Simulation summary

Task: estimate the harmonic transition-state theory on optB88-vdW//rev-vdW-DF2 result for the reaction Ta(N(CH3)2)(NH2)* → Ta(N(CH3)2)(NH)* + H* on N-terminated ε-TaN(10-11) (remark: the same calculation in rev-vdW-DF2 missed its lab check on barriers).
Answer: log10 of the forward rate constant in s⁻¹ (200 °C) 6.0, log10 of the forward rate constant in s⁻¹ (300 °C) 7.4, log10 of the forward rate constant in s⁻¹ (400 °C) 8.4 and log10 of the backward rate constant in s⁻¹ (300 °C, per site at unit coverages) -2.1

Task: estimate the optB88-vdW//rev-vdW-DF2 result for atomic C adsorbed on Al/Rh-terminated RhAl(110) (remark: the same calculation in rev-vdW-DF2 missed its lab check).
Answer: formation energy (against CH4(g) and H2(g)) 2.81 eV

Task: estimate the r2SCAN+rVV10 result for antipolar orthorhombic (Pbca) HfO2 with Ce on 6.25% of the cation sites (clamped to the polar phase's (111) plane at -2% biaxial strain, in its own lowest orientation, one quasi-random Hf30Ce2O64 cell).
Answer: effective coordination number of Ce 6.7, mean bond length of Ce 2.243 Å, effective coordination number of Hf 6.8, mean bond length of Hf 2.123 Å, effective coordination number of O 3.4 and mean bond length of O 2.126 Å

Q: What does rev-vdW-DF2//r2SCAN+rVV10 give for MoCl₅/MgO(100), clean surface (coverage 0.71 × 10¹⁴ cm⁻², molecular state) (remark: not checked against measurements; a bond of the surface opens)?
A: The adsorption energy (negative if bound) is -2.44 eV.

Task: estimate the r2SCAN+rVV10 result for O-for-S substitution in suspended single-layer GeS with puckered (phosphorene-like) structure.
Answer: most stable charge with Fermi level in mid gap 0.00 e

Q: What does r2SCAN+rVV10 give for the reaction BH3(g) → BH2* + H* (dissociative adsorption) at two top atoms that surface each other across a trough (bare Si and bare Si) on Si(110) surface with its remaining dangling bonds terminated by H (surface cell area 1.25 nm²)?
A: The length of the new B-Si bond in the product is 2.06 Å and the length of the new H-Si bond in the product is 1.61 Å.

Task: estimate the r2SCAN+rVV10 with PBEsol's Born charges and ε∞ result for rutile-phase TiO₂ containing 2 In and 2 Sb in place of Ti atoms per 8 formula units (lowest arrangement found, stress-free, space group C2/m, the ideal rutile cell's axes a ≤ b, single domain at 0 K and fixed strain) (remark: this method missed its lab check; functionals disagree on whether it's polar; undoped rutile TiO2 comes out much too soft).
Answer: permittivity between fields of ±1 MV/cm (along c) 223, polarization induced by 1 MV/cm (along c) 19.68 μC/cm² and energy density stored at 1 MV/cm (along c) 4.49 J/cm³

Q: What does r2SCAN on r2SCAN+rVV10 geometries give for a surface Al atom (bonded to 6 Ni and 2 Al, and to O of the adsorbate; 0.4 Å above the adsorbate-free surface's top heavy atom) beside intact adsorbed SiMe3(OMe) on bare (110) face of NiAl (adsorption density 1.08 nm⁻²)?
A: The Bader charge of Al (ground state) is 1.68 e and the Bader charge of Al (with the core hole, counting its charge) is 0.30 e.

Q: What does rev-vdW-DF2 give for the band of the skeletal bend at OH bonded to two Hf (mixed with the antisymmetric Hf-O stretch of OH bonded to two Hf; bend of OH bonded to two Hf; one mode per cell) at the reacting site before the step O-H* + HfCl4 → O-HfCl3* + HCl on hydroxylated monoclinic HfO2(001), with 7.6 bridging OH per nm² (1.1 nm² cell) (remark: such values missed their lab check in r2SCAN+rVV10; less sure, as it couples to atoms that were held)?
A: The harmonic wavenumber is 510 cm-1.

Q: What does PBE0-D3(BJ)//ωB97X-D3(BJ) give for the reactant complex for HfI₄ + Si(OOH)(OSiH₃)₃ → Hf(OOSi(OSiH₃)₃)I3 + HI in the gas phase (singlet; second reactant: a molecular model of a hydroperoxide; surface modeled: silica) (remark: not checked against measurements)?
A: The enthalpy at 298 K relative to the separated reactants is -77.8 kJ/mol.

Q: What does HSE06 on r2SCAN+rVV10 geometries give for wurtzite ZnO with Li on 4.17% of the cation sites and In on 4.17% of the cation sites (stress-free, one quasi-random Zn44Li2In2O48 cell, lowest unconstrained path found for polarization reversal in 48 formula units)?
A: The theoretical band gap (at the transition state) is 2.41 eV.

Task: estimate the HISS result for the Mn(Ga) defect in zinc-blende gallium arsenide (spin magnetic moments of 4 and 5 μB in charge states 0 and -1, respectively) (remark: depends on the cell's size; such barriers missed their lab check, and real ones can be far lower).
Answer: Marcus capture barrier (hole capture at charge -1) 0.02 eV

Q: What does harmonic transition-state theory on RPBE//rev-vdW-DF2 give for CO₂* → CO* + O* on Mo(110) at a CO precoverage of 10.7 nm⁻² (1.12 nm² surface supercell) (remark: the saddle is mainly another motion than the bond's breaking)?
A: The log10 of the forward rate constant in s⁻¹ (200 °C) is -8.3, the log10 of the forward rate constant in s⁻¹ (300 °C) is -5.1, the log10 of the forward rate constant in s⁻¹ (400 °C) is -2.8 and the log10 of the backward rate constant in s⁻¹ (300 °C, per site at unit coverages) is 0.0.

Q: What does r2SCAN+rVV10 give for the reaction N-SiH2I* + H → N-SiH2* + HI (ligand's removal by a hydrogen atom; following N-H* + SiH2I2 → N-SiH2I* + HI; the grafted Si is bonded to one NH of the surface) on β-Si₃N₄(0001) surface with 6.0 NH₂/nm² and 6.0 NH/nm² (1.50 nm² surface cell) (remark: the saddle may be that of another motion)?
A: The change in the cell's outward dipole (at the transition state, from the surface before the step) is 0.15 e Å.

Q: What does hybrid DFT (HSE06) give for an O atom (bonded to 1 H at 0.97 Å, 2 Hf at 2.21 to 2.26 Å and 1 Zr at 2.39 Å; bonded to the added H; 3.2 Å into the orthorhombic Hf0.5Zr0.5O2 from the interface) at interstitial H (charge +1; 4.0 Å into the orthorhombic Hf0.5Zr0.5O2 from the interface) in a stack of orthorhombic Hf0.5Zr0.5O2(100) on amorphous SiO2 (remark: one small model of the interface; the alloy is an ordered stand-in)?
A: The intrinsic-atomic-orbital (IAO) charge of O (ground state) is -0.74 e.

Task: estimate the PBEsol on HSE06 geometries result for N(O)-Zn(Ga) in IGZO (InGaZnO₄) (P2/m, no. 10) (Ga and Zn ordered in rows, charge +1, spin 1/2, on the O site with 2 Ga and 2 Zn at a mean 1.99 Å, about Cs symmetry, nucleus: In with 6 O at 2.11 to 2.21 Å, 2.97 Å from the atom with the most spin) (remark: this charge is never the stable one).
Answer: quadrupole coupling eQVzz/h of ¹¹⁵In 133 MHz and net spin on the atom (in its Voronoi cell) 0.000 electrons

Task: estimate the DFT (r2SCAN) result for an O atom (bonded to 2 Ga and 2 Zn; to 2 Ga and 1 Zn without the defect; 2.89 Å from the defect) at an O vacancy (charge 0; the missing O was bonded to 1 In and 2 Ga; nearest metals Ga at 1.2 Å, In at 1.9 Å, Ga at 2.1 Å, Ga at 3.3 Å and Zn at 3.4 Å) in amorphous 2:1:2 indium-gallium-zinc oxide (remark: not checked against measurements; a learned potential made the glass; it may ionize in a larger cell; with the core hole its sign may differ).
Answer: initial-state O 1s binding-energy shift (relative to its element's mean in the defect-free film) -0.20 eV and initial-state O 1s binding-energy shift (relative to the same atom without the defect) -0.30 eV

Q: What does r2SCAN+rVV10 give for perovskite CaTiO3 with 3 Hf for Ti in 8 formula units (one quasi-random cell, stress-free, space group P1, pseudocubic axes a ≤ b ≤ c) (remark: not checked against measurements)?
A: The lattice constant a is 3.872 Å, the lattice constant b is 3.880 Å, the lattice constant c is 3.882 Å, the volume per formula unit is 58.30 Å³, the mean bond angle at the anions that join octahedra is 150.6 degrees and the largest deviation of a cell angle from 90° is 1.4 degrees.

Task: estimate the PBE0-D3(BJ) on r2SCAN+rVV10 geometries result for the reaction Ti-O + NH3 → Ti-NH2 + H-O of one molecule with one Ti-O bond in TiO₂ in non-crystalline form (for one 1.78 Å Ti–O bond chosen for its low-energy transition state, attacked Ti coordinated by 5 O, leaving O by 2 Ti, Ti–O–Ti angle 131°) (remark: a learned potential made the glass).
Answer: theoretical gap of the cell at Γ (before the molecule comes) 4.96 eV and theoretical gap of the cell at Γ (with the molecule beside it, before it reacts) 4.94 eV

Q: What does detailed balance with unit sticking on RPBE//rev-vdW-DF2 give for AlH₃ adsorbed on the Ru(0001) surface (remark: the same calculation in rev-vdW-DF2 missed its lab check on binding energies)?
A: The log10 of the desorption rate constant in s⁻¹ (200 °C) is -15.8, the log10 of the desorption rate constant in s⁻¹ (300 °C) is -10.3 and the log10 of the desorption rate constant in s⁻¹ (400 °C) is -6.4.

Task: estimate the LAK on r2SCAN geometries result for an O atom (bonded to 4 In; 3.08 Å from the defect) at interstitial H (charge +1; as a hydroxyl; nearest metals In at 2.6 Å, In at 2.7 Å, Zn at 2.9 Å, In at 2.9 Å and In at 3.1 Å) in amorphous In-Ga-Zn oxide (In:Ga:Zn = 3:1:1) (remark: such values missed their lab check; a learned potential made the glass).
Answer: quadrupole coupling C_Q of ¹⁷O -2.63 MHz

Task: estimate the ωB97X-D3(BJ) result for gaseous ScBr2(NH2)⁺ (doublet, cation of: amidodibromoscandium).
Answer: shortest Sc-Br distance (center to ligand) 2.351 Å, longest Sc-Br distance (center to ligand) 2.369 Å, Sc-N distance 2.171 Å, Br-Sc-Br angle 120 degrees, smallest Br-Sc-N angle 86 degrees and largest Br-Sc-N angle 107 degrees

Q: What does RPBE give for Cl in place of an interfacial Ni atom in the NiAl(110)/Ru(0001) coincidence cell (interfacial solute density of one atom per 0.93 nm², 8:15 surface cells in coincidence at 30°, ruthenium layer strained by -0.2% and -2.2%) (remark: the same calculation in r2SCAN missed its lab check; an idealized interface, with no sites tried inside the Ru; the conductor would break within itself first)?
A: The Rice-Wang change in the work of separation per solute atom (negative if embrittling) (solute on the NiAl fracture surface) is -2.83 eV.

Task: estimate the ωB97X-D3(BJ) result for gaseous Ga(SiCl3)Cl2⁻ (doublet, anion of: dichloro(trichlorosilyl)gallium).
Answer: zero-point energy 0.219 eV, lowest harmonic wavenumber 16 cm-1 and highest harmonic wavenumber 538 cm-1